Calculated properties

At the RPBE//rev-vdW-DF2 level, Rh(PF3) on P-precovered Rh(111) (6.0 P/nm²) (cell cross-section 1.01 nm^2) (remark: the same calculation in rev-vdW-DF2 missed its lab check on clean surfaces) shows a formation energy (against Rh(s), HF(g), PH3(g) and H2(g)) of -2.18 eV. At the r²SCAN+rVV10 level, non-polar orthorhombic (Pbcn) HfO2 with Ca on 6.25% of the cation sites and Ta on 12.5% of the cation sites (stress-free, one quasi-random Hf26Ta4Ca2O64 cell) shows an effective coordination number of O of 2.8 and a mean bond length of O of 2.068 Å. According to rev-vdW-DF2, the reaction Al(N(CH3)2)2(Me-amd)* → Al(N(CH3)2)(Me-amd)* + N(CH3)2* on Al-terminated Ni2Al3(10-11) (Me-amd: N,N'-dimethylacetamidinate) (remark: the barrier may be far too high, as the path may not begin at the reactant's lowest pose) has a Al-N distance in the transition state (breaking bond) of 3.02 Å, a magnitude of the transition state's imaginary frequency (rigid slab) of 127 cm-1, a net Bader charge on the adsorbate in the transition state of -1.11 e and a zero-point correction to the forward barrier of -0.04 eV. At the r²SCAN level, Mg_Zn at the (111) intrinsic stacking fault in ZnS (space group F-43m, No. 216) (charge state 0) shows a Bader charge of Mg (on the site nearest the fault plane) of 1.67 e, a distance from Mg to its nearest atom (on the site nearest the fault plane) of 2.419 Å, a Bader charge of Mg (far from the fault) of 1.67 e, a distance from Mg to its nearest atom (far from the fault) of 2.417 Å and a relaxation volume (far from the fault) of 5.9 Å³. At the r²SCAN ΔSCF on HSE06 geometries level, a Si atom (bonded to 3 O at 1.60 to 1.62 Å and 1 N at 1.69 Å; 4.2 Å from the defect's centre; 0.4 Å into the amorphous SiO2 from the interface) at interstitial O (charge 0; 0.5 Å into the amorphous Si3N4 from the interface) in a stack of SiO2 on Si3N4 (remark: atoms' shifts narrowly missed their lab check; one small model of the interface; the frozen core made Si's shifts 12% too large in test molecules) shows a core-level Si 2p binding-energy shift (relative to the same atom without the defect) of -0.02 eV. According to HSE06 on r²SCAN geometries, an O atom (bonded to 1 In, 1 Ga and 1 Zn; 2.87 Å from the defect) at an O vacancy (charge 0; the missing O was bonded to 1 Ga and 3 Zn; nearest metals Ga at 1.6 Å, Zn at 1.7 Å, Zn at 1.8 Å, Zn at 2.7 Å and Zn at 3.0 Å) in amorphous In-Ga-Zn oxide (In:Ga:Zn = 1:3:6) (remark: such values missed their lab check; a learned potential made the glass) has a quadrupole coupling C_Q of ¹⁷O of 4.35 MHz. At the PBEsol ΔSCF on r²SCAN+rVV10 geometries level, a surface Ir atom (bonded to 9 Ir, and to O of the adsorbate; level with the adsorbate-free surface's top heavy atom) beside intact adsorbed WOCl4 on Ir(111) (clean surface) (0.98 nm⁻² coverage) (remark: its lab check passed, but had no case like this; partly dissociated, with a bond stretched by over 18%; at best metastable, as a reacted form is lower) shows a core-level Ir 4f7/2 binding energy (from the Fermi level, calibrated to one measured line) of 60.73 eV and a core-level Ir 4f7/2 binding-energy shift (relative to the substrate's own line) of -0.07 eV. According to r²SCAN, an O atom (bonded to 2 Ga and 2 Zn; to 2 Ga and 1 Zn without the defect; 3.16 Å from the defect) at an O vacancy holding one H (charge +1; as H on metal; the missing O was bonded to 2 In, 1 Ga and 1 Zn; nearest metals In at 2.0 Å, Zn at 2.1 Å, In at 2.4 Å, Ga at 3.0 Å and Ga at 3.3 Å) in amorphous In-Ga-Zn-O (In:Ga:Zn = 1:3:2) (remark: such values missed their lab check; a learned potential made the glass; the sign means little, as η is near 1) has a quadrupole coupling C_Q of ¹⁷O of -1.63 MHz and a field-gradient asymmetry η of 1. At the r²SCAN level, tetragonal HfO2 (P42/nmc) with cation sites 6.25% occupied by La and O sites 1.56% vacant for compensation and 1.56% vacant uncompensated (relaxed lattice parameters and positions (zero stress), one Hf30La2O62 SQS, no configurational averaging) (remark: the same calculation in r2SCAN+rVV10 missed its lab check; the tetragonal cell is distorted, and is tetragonal only on average) shows an energy relative to the polar Pca21 phase of 33.1 meV per formula unit. According to RPBE on r²SCAN geometries, interstitial Pt in amorphous TiB2 (initial guess: largest voids, structure relaxed, mean across sites) (remark: the same calculation in r2SCAN missed its lab check; a learned potential made the glass; the glass settled further at some sites; an estimate, as the glass settled further at some sites; single hops understate the barrier to diffusion) has a solution energy at the easiest hop's saddle (against bulk Pt) of 1.41 eV. According to HSE, a regular Al-O bond near the interface of Al2O3 on As-terminated In0.5Ga0.5As(001) (1.0 Å into the amorphous Al2O3 from interface 1, the upper As-terminated (001) face of In0.5Ga0.5As against Al2O3, total charge 0, reaction: Al-O + HCl → Al-Cl + H-O) (remark: one path at one site in one model; the bonds that change differ from those named; an end point may not be fully relaxed; the path dips below its start; not checked against measurements) has an energy of the initial state relative to the neutral site alone and HCl in the gas of 0.77 eV. At the r²SCAN+rVV10 level, the reaction O-V(NMe2)3* + H2O + H2O → O-V(NMe2)2(OH)* + HNMe2 + H2O (co-reactant's ligand exchange; following O-H* + V(NMe2)4 → O-V(NMe2)3* + HNMe2; the grafted V is bonded to one O of the surface) on SiO2(101) surface (α-cristobalite) bearing 4.9 OH/nm² as single silanols (periodic surface cell, 1.63 nm²) (remark: this method missed its lab check on barriers; the reference surface isn't in its lowest form; the reference surface relaxed to a lower form) shows an activation barrier (from the adsorbed state) of 0.19 eV, a transition-state energy (relative to the separated reactants) of -0.42 eV, a reverse barrier (from the adsorbed products) of 0.83 eV and an overall barrier (largest rise from any state to a later one, desorption included) of 1.15 eV. According to HSE06 ΔSCF on r²SCAN geometries, the magnesium–yttrium complex (Mg_Hf–Y_Zr) in ordered Hf0.5Zr0.5O2 (space group Pc, No. 7) (polar orthorhombic phase, Hf and Zr in alternate (001) planes, charge -1, atom: Y with 8 O at 2.21 to 3.04 Å, part of the defect) (remark: such values missed their lab check, which had only other elements) has a core-level Y 3d binding-energy shift (relative to Y on Hf's site at charge -1) of 0.43 eV. According to r²SCAN on HSE06 geometries, hafnium replacing yttrium in cubic Y2O3 (charge 0, spin 1/2, on the Y site with 6 O at a mean 2.28 Å, about C1 symmetry, nucleus: Y with 6 O at 2.23 to 2.43 Å, with the most spin) (remark: hardly checked against measurements for such a metal; the orbital term is left out, and may be large; the isotropic part lacks core polarization) has an isotropic ⁸⁹Y hyperfine coupling a of -33.4 MHz and an axial ⁸⁹Y hyperfine coupling b (A∥ = a + 2b) of -3.71 MHz. At the harmonic transition-state theory on r²SCAN+rVV10//rev-vdW-DF2 level, the reaction SiIOCH(CH3)2* → SiOCH(CH3)2* + I* on Si/Ti-terminated Ti5Si3(0001) (remark: the same calculation in rev-vdW-DF2 missed its lab check on barriers; run without spin, with rev-vdW-DF2's change with spin added; the program warned about an electronic state) shows a log10 of the forward rate constant in s⁻¹ (200 °C) of 3.5, a log10 of the forward rate constant in s⁻¹ (300 °C) of 5.1, a log10 of the forward rate constant in s⁻¹ (400 °C) of 6.2 and a log10 of the backward rate constant in s⁻¹ (300 °C, per site at unit coverages) of -2.5. At the rev-vdW-DF2 level, the reaction Co(Cp)* → Co(cyclo[CCHCHCHCH])* + H* on Co/Si-terminated CoSi2(110) (remark: this method puts whole depositions too far uphill) shows a reaction energy (each species adsorbed separately) of 0.21 eV. According to r²SCAN, an O atom (bonded to 2 In and 2 Zn; 3.20 Å from the defect) at interstitial H (charge +1; as a hydroxyl; nearest metals Zn at 2.3 Å, Zn at 2.4 Å, In at 2.5 Å, Zn at 2.5 Å and Zn at 2.6 Å) in amorphous InZnO_x (In/Zn = 1/2) (remark: not checked against measurements; a learned potential made the glass; without the cell's charged background, about 0.2 eV higher per unit of positive charge; with the core hole its sign may differ) has an initial-state O 1s binding-energy shift (relative to its element's mean in the defect-free film) of 0.33 eV and an initial-state O 1s binding-energy shift (relative to the same atom without the defect) of 0.37 eV. At the RPBE//r²SCAN+rVV10 level, the reaction GeH3SiH3(g) → GeH2SiH3* + H* (dissociative adsorption; GeH2SiH3 goes to the Si adatom and H to the Si rest atom) at an adatom and the nearest rest atom (bare Si and bare Si) on unpassivated Si(111)-2×2 surface with silicon adatoms (periodic surface cell, 1.54 nm²) (remark: not checked against measurements) shows an adsorption energy before reaction (negative if bound) of 0.17 eV and a reaction energy (from the separated reactants to the product) of -1.50 eV. According to r²SCAN, interfacial Mg in the Ir(111)/N-TiN(111) coincidence interface (N-terminated TiN) (interfacial solute density of one atom per 1.02 nm², 16:13 surface cells in coincidence at 13.9°, TiN side strained by 0.8% and 0.8%) (remark: this method missed its lab check; an idealized interface, with no sites tried inside the TiN) has a Rice-Wang change in the work of separation per solute atom (negative if embrittling) (solute on the TiN fracture surface) of -0.10 eV and a change in the work of separation per area (solute on the TiN fracture surface) of -0.02 J/m². At the r²SCAN level, a free-standing 0.58 nm diameter [2-1-10] nanowire of Ta2N (space group P-3m1) (6 atoms per repeat, as Ta4N2) (remark: magnetic here, unlike the bulk, perhaps spuriously) shows a largest atomic magnetic moment of 0.57 μB, a lowest atomic magnetic moment (negative if opposed to the largest) of 0.00 μB and a net sum of the atomic magnetic moments (per 6-atom cell) of 1.24 μB. At the TASK on r²SCAN+rVV10 geometries level, As-substituted 2H-MoTe2 (P63/mmc, 1% of Te replaced, N_As = 2.6×10²⁰ cm⁻³) (periodically doped bulk layered solid, neutral dopants, cell held at the pristine r2SCAN+rVV10 size and shape, no spin-orbit interaction) (remark: not checked against measurements) shows an energy of the conduction valley at K relative to the band edge (undoped host) of 0.026 eV, a change on doping in the energy of the conduction valley at K relative to the band edge of -0.012 eV, a depth of the valence valley at K below the valence band edge (undoped host) of 0.038 eV and a change on doping in the depth of the valence valley at K below the valence band edge of 0.046 eV. According to G0W0@ωB97X-D3(BJ)//ωB97X-D3(BJ), gaseous SiHBrI (name: bromoiodosilyl radical) (remark: not checked against measurements) has a binding energy of occupied level 1 (counted from the highest, with levels of like energy grouped) of 8.7 eV, a binding energy of occupied level 2 (counted from the highest, with levels of like energy grouped) of 10.2 eV, a binding energy of occupied level 3 (counted from the highest, with levels of like energy grouped) of 10.6 eV, a binding energy of occupied level 4 (counted from the highest, with levels of like energy grouped) of 11.1 eV, a binding energy of occupied level 5 (counted from the highest, with levels of like energy grouped) of 11.6 eV and a binding energy of occupied level 6 (counted from the highest, with levels of like energy grouped) of 12.0 eV. At the rev-vdW-DF2 level, an antiparallel bilayer of Bi2Te3 in AbCaB CbAcB stacking (stacking notation starts at the bottom, capitals mark anions) (remark: not checked against measurements) shows a calculated band gap of 0.64 eV. At the binary-encounter-Bethe (BEB) theory on G0W0 levels//ωB97X-D3(BJ) level, gaseous RuCpMe(CO)2 (name: dicarbonyl(cyclopentadienyl)(methyl)ruthenium) (remark: not checked against measurements) shows a total electron-impact ionization cross section at 70 eV of 27.3 Å², a total electron-impact ionization cross section at 100 eV of 26.9 Å², a total electron-impact ionization cross section at 200 eV of 21.7 Å², a total electron-impact ionization cross section at 500 eV of 13.0 Å² and a total electron-impact ionization cross section at 1000 eV of 7.93 Å².